Relaxed structures from a DFT study of these cases:
- solid Gd(bipy)(hfac)3; molecular crystal, hypothetical packing copied from the Tb analogue, an ordered model of a disordered crystal
- gaseous Gd(bipy)(hfac)3; hypothetical packing copied from the Tb analogue, an ordered model of a disordered crystal

They can include metastable forms, forms that only their symmetry keeps from distorting, and reference structures, such as a clean host or a free molecule. Many lattices were held, and may come from another functional.

The crystal (GdC25H11N2O6F18), relaxed in rev-vdW-DF2 with the lattice free:
{"group": "P-1", "cell": {"a": 11.803, "b": 15.662, "c": 17.62, "alpha": 78.43, "beta": 77.24, "gamma": 72.04}, "sites": [["C", "2i", 0.0085, 0.3923, 0.1025], ["C", "2i", 0.0155, 0.5712, 0.8275], ["C", "2i", 0.0379, 0.6257, 0.2715], ["C", "2i", 0.0626, 0.8856, 0.6331], ["C", "2i", 0.0755, 0.6545, 0.1824], ["C", "2i", 0.0939, 0.9042, 0.0665], ["C", "2i", 0.1059, 0.4078, 0.0368], ["C", "2i", 0.1084, 0.5888, 0.7681], ["C", "2i", 0.1283, 0.9266, 0.1381], ["C", "2i", 0.1377, 0.3401, 0.4178], ["C", "2i", 0.1422, 0.9014, 0.925], ["C", "2i", 0.1475, 0.676, 0.8512], ["C", "2i", 0.1481, 0.8527, 0.4944], ["C", "2i", 0.1575, 0.9283, 0.9924], ["C", "2i", 0.1718, 0.8501, 0.5695], ["C", "2i", 0.1767, 0.6416, 0.7802], ["C", "2i", 0.1775, 0.464, 0.0378], ["C", "2i", 0.1977, 0.6519, 0.1562], ["C", "2i", 0.2041, 0.119, 0.6619], ["C", "2i", 0.2066, 0.3784, 0.9113], ["C", "2i", 0.2085, 0.8379, 0.35], ["C", "2i", 0.2154, 0.5754, 0.5145], ["C", "2i", 0.2265, 0.9256, 0.8485], ["C", "2i", 0.2419, 0.8306, 0.4312], ["C", "2i", 0.2426, 0.6754, 0.0768], ["C", "2i", 0.2452, 0.0962, 0.5863], ["C", "2i", 0.255, 0.1748, 0.0862], ["C", "2i", 0.2662, 0.4764, 0.9731], ["C", "2i", 0.2671, 0.1639, 0.6909], ["C", "2i", 0.2727, 0.336, 0.3943], ["C", "2i", 0.2808, 0.4333, 0.9083], ["C", "2i", 0.2848, 0.1729, 0.1677], ["C", "2i", 0.322, 0.3487, 0.3142], ["C", "2i", 0.3279, 0.1544, 0.9487], ["C", "2i", 0.337, 0.5986, 0.4948], ["C", "2i", 0.3464, 0.1207, 0.5405], ["C", "2i", 0.3504, 0.1582, 0.0225], ["C", "2i", 0.3586, 0.0364, 0.4297], ["C", "2i", 0.3663, 0.1869, 0.6416], ["C", "2i", 0.3785, 0.6695, 0.053], ["C", "2i", 0.3972, 0.0961, 0.4606], ["C", "2i", 0.4116, 0.5779, 0.4236], ["C", "2i", 0.4133, 0.0137, 0.3552], ["C", "2i", 0.4153, 0.4125, 0.6855], ["C", "2i", 0.4382, 0.1252, 0.8841], ["C", "2i", 0.4449, 0.343, 0.2897], ["C", "2i", 0.4605, 0.8901, 0.6527], ["C", "2i", 0.4827, 0.3939, 0.6021], ["C", "2i", 0.4882, 0.368, 0.2009], ["C", "2i", 0.4942, 0.9493, 0.6868], ["F", "2i", 0.0127, 0.6974, 0.3112], ["F", "2i", 0.0302, 0.9542, 0.1935], ["F", "2i", 0.046, 0.1019, 0.3887], ["F", "2i", 0.0616, 0.4047, 0.7136], ["F", "2i", 0.0648, 0.9681, 0.6469], ["F", "2i", 0.0657, 0.8289, 0.7018], ["F", "2i", 0.076, 0.3729, 0.3564], ["F", "2i", 0.0833, 0.3918, 0.4755], ["F", "2i", 0.0907, 0.8421, 0.3536], ["F", "2i", 0.1251, 0.6542, 0.5204], ["F", "2i", 0.1274, 0.254, 0.4454], ["F", "2i", 0.1279, 0.5583, 0.3022], ["F", "2i", 0.1884, 0.9913, 0.1195], ["F", "2i", 0.1969, 0.5343, 0.4593], ["F", "2i", 0.2028, 0.8493, 0.1715], ["F", "2i", 0.2029, 0.9025, 0.785], ["F", "2i", 0.2043, 0.5206, 0.5847], ["F", "2i", 0.2116, 0.2468, 0.2008], ["F", "2i", 0.2197, 0.0156, 0.834], ["F", "2i", 0.2294, 0.9145, 0.3034], ["F", "2i", 0.2663, 0.0978, 0.2171], ["F", "2i", 0.2777, 0.7655, 0.314], ["F", "2i", 0.3124, 0.3862, 0.7059], ["F", "2i", 0.3441, 0.8798, 0.8555], ["F", "2i", 0.3869, 0.5019, 0.6928], ["F", "2i", 0.3968, 0.7412, 0.9992], ["F", "2i", 0.4012, 0.1729, 0.1644], ["F", "2i", 0.4026, 0.3796, 0.1562], ["F", "2i", 0.413, 0.6972, 0.8262], ["F", "2i", 0.4276, 0.1843, 0.8161], ["F", "2i", 0.4315, 0.6664, 0.115], ["F", "2i", 0.4391, 0.5925, 0.0193], ["F", "2i", 0.4457, 0.0416, 0.8676], ["F", "2i", 0.455, 0.8804, 0.0957], ["F", "2i", 0.48, 0.5525, 0.813], ["F", "2i", 0.4878, 0.3656, 0.7399], ["Gd", "2i", 0.0248, 0.239, 0.9858], ["Gd", "2i", 0.4697, 0.7416, 0.5328], ["H", "2i", 0.0384, 0.4702, 0.1812], ["H", "2i", 0.0551, 0.8723, 0.4848], ["H", "2i", 0.1245, 0.1013, 0.6979], ["H", "2i", 0.1271, 0.5612, 0.7131], ["H", "2i", 0.1644, 0.4984, 0.0884], ["H", "2i", 0.1973, 0.7186, 0.8631], ["H", "2i", 0.1975, 0.0604, 0.5631], ["H", "2i", 0.2141, 0.3435, 0.8617], ["H", "2i", 0.2224, 0.9666, 0.987], ["H", "2i", 0.24, 0.1813, 0.7505], ["H", "2i", 0.2508, 0.657, 0.7355], ["H", "2i", 0.2588, 0.6317, 0.1988], ["H", "2i", 0.2632, 0.3653, 0.2707], ["H", "2i", 0.2873, 0.0067, 0.4636], ["H", "2i", 0.3228, 0.5198, 0.9731], ["H", "2i", 0.3484, 0.4418, 0.8565], ["H", "2i", 0.3844, 0.967, 0.3304], ["H", "2i", 0.3848, 0.5429, 0.386], ["H", "2i", 0.3883, 0.8593, 0.6832], ["H", "2i", 0.4177, 0.2224, 0.6617], ["H", "2i", 0.4429, 0.145, 0.0314], ["H", "2i", 0.449, 0.9658, 0.7451], ["N", "2i", 0.0572, 0.6602, 0.9084], ["N", "2i", 0.1221, 0.3649, 0.9739], ["N", "2i", 0.4042, 0.1677, 0.5677], ["N", "2i", 0.4867, 0.1326, 0.4191], ["O", "2i", 0.0085, 0.3207, 0.8578], ["O", "2i", 0.0157, 0.8602, 0.0833], ["O", "2i", 0.0715, 0.8574, 0.9199], ["O", "2i", 0.144, 0.1896, 0.0858], ["O", "2i", 0.1848, 0.6992, 0.0199], ["O", "2i", 0.2261, 0.171, 0.9275], ["O", "2i", 0.2738, 0.8246, 0.5915], ["O", "2i", 0.3275, 0.3192, 0.4519], ["O", "2i", 0.3536, 0.6395, 0.5449], ["O", "2i", 0.3546, 0.807, 0.4315], ["O", "2i", 0.4395, 0.3522, 0.5665], ["O", "2i", 0.4732, 0.6795, 0.6681]]}

A free molecule (25 C, 18 F, 1 Gd, 11 H, 2 N and 6 O atoms), relaxed in rev-vdW-DF2:
63
pbc="F F F"
H -0.423 4.509 4.068
H 4.277 4.11 -1.079
H -1.859 2.459 4.389
H 4.345 1.911 -2.315
H 1.247 4.531 2.236
H 2.588 4.428 0.709
H -3.889 2.995 -0.247
H 1.683 -4.143 2.121
H 0.01 -3.614 -3.697
H -1.569 0.546 2.798
H 2.661 0.162 -1.72
F -5.52 1.777 0.948
F -5.208 -0.387 0.746
F -4.337 0.694 2.452
F -0.763 4.579 -0.949
F -1.339 3.801 -2.925
F -2.861 4.67 -1.606
F 0.292 -4.19 4.033
F -1.659 -3.464 3.331
F -0.365 -2.153 4.528
F 3.493 -4.606 0.653
F 4.277 -2.677 -0.051
F 2.929 -3.852 -1.331
F -2.834 -4.454 -1.444
F -1.266 -5.338 -2.704
F -0.951 -5.135 -0.538
F 2.514 -0.974 -4.11
F 1.306 -2.398 -5.268
F 0.711 -0.288 -5.164
O -2.497 0.028 0.383
O -0.938 1.74 -1.163
O -0.287 -1.466 1.857
O 1.672 -1.674 -0.12
O -1.136 -2.337 -0.837
O 0.332 -0.553 -2.41
C -0.325 3.646 3.407
C 3.574 3.31 -0.842
C -1.123 2.519 3.587
C 3.614 2.1 -1.529
C 0.61 3.659 2.376
C 2.625 3.488 0.161
C -3.107 2.242 -0.291
C 1.321 -3.227 1.665
C -0.134 -2.838 -2.952
C -0.968 1.453 2.704
C 2.681 1.12 -1.2
C 0.72 2.546 1.534
C 1.727 2.454 0.449
C -3.302 1.003 0.335
C -1.926 2.509 -0.999
C 0.253 -2.537 2.256
C 1.963 -2.722 0.528
C -0.888 -3.117 -1.801
C 0.413 -1.568 -3.164
N -0.082 1.468 1.696
N 1.755 1.291 -0.244
C -4.614 0.772 1.113
C -1.739 3.901 -1.635
C -0.368 -3.101 3.55
C 3.177 -3.481 -0.043
C -1.492 -4.526 -1.633
C 1.233 -1.317 -4.446
Gd -0.231 -0.283 -0.158

A free molecule (25 C, 18 F, 1 Gd, 11 H, 2 N and 6 O atoms), relaxed in rev-vdW-DF2:
63
pbc="F F F"
H 0.576 4.176 4.35
H -4.294 -0.823 4.123
H 2 4.399 2.278
H -4.381 -2.156 1.981
H -1.149 2.398 4.437
H -2.566 0.939 4.368
H 3.908 -0.062 2.972
H -1.684 1.992 -4.205
H -0.132 -3.909 -3.4
H 1.637 2.771 0.409
H -2.679 -1.675 0.214
F 5.582 0.928 1.615
F 5.205 0.614 -0.524
F 4.41 2.402 0.479
F 0.642 -0.757 4.552
F 1.549 -2.688 4.024
F 2.802 -1.067 4.817
F 1.669 3.371 -3.395
F 0.144 4.496 -2.283
F -0.243 3.865 -4.353
F -3.515 0.525 -4.599
F -4.231 -0.266 -2.68
F -2.836 -1.447 -3.902
F 0.929 -2.945 -5.276
F 0.73 -0.764 -5.093
F 2.621 -1.747 -4.555
F -0.679 -5.141 0.09
F -2.515 -4.227 -0.706
F -1.248 -5.468 -2.005
O 2.519 0.315 -0.038
O 0.952 -1.071 1.802
O 0.32 1.786 -1.547
O -1.655 -0.184 -1.678
O 1.079 -0.99 -2.331
O -0.339 -2.446 -0.409
C 0.448 3.498 3.505
C -3.582 -0.638 3.316
C 1.239 3.624 2.366
C -3.633 -1.379 2.139
C -0.519 2.498 3.554
C -2.612 0.35 3.454
C 3.126 -0.169 2.226
C -1.313 1.559 -3.281
C 0.046 -3.122 -2.674
C 1.044 2.719 1.325
C -2.689 -1.114 1.149
C -0.667 1.63 2.465
C -1.702 0.569 2.413
C 3.328 0.335 0.934
C 1.937 -0.836 2.557
C -0.242 2.17 -2.614
C -1.948 0.431 -2.745
C 0.775 -1.983 -3.052
C -0.439 -3.266 -1.37
N 0.128 1.74 1.376
N -1.743 -0.173 1.283
C 4.654 1.062 0.627
C 1.748 -1.347 4.001
C 0.334 3.484 -3.181
C -3.145 -0.181 -3.497
C 1.27 -1.872 -4.509
C -1.217 -4.546 -1.006
Gd 0.244 -0.189 -0.29
